According to transition-state theory on r2SCAN+rVV10 (no better than guessing on published processes), the initial uptake of HfCl4 after the inhibitor benzaldehyde (100 Pa; a layer with a one-molecule gap in each cell wherever it stays) on bare W(110) versus amorphous SiO2 with 4.1 OH per nm² (precursor at 10 Pa) (remark: this method missed its lab check on sticking probabilities; first steps on ideal surfaces, not a film's selectivity; one patch of a glass that a learned potential made; the slab has a lower form; this approach missed its lab check on selectivity; uptake on W(110) may be too high) has a log10 of the uptake rate on W(110) over that on SiO2 (150 °C) of 0.0, a log10 of the uptake rate on W(110) over that on SiO2 (250 °C) of 0.0 and a log10 of the uptake rate on W(110) over that on SiO2 (350 °C) of 0.0.